Simulation summary

crystal	case	theory	remark	ionization energy [eV]
Pt4S3Se5	sheet	DFT (PBEsol)	doubtful	5.62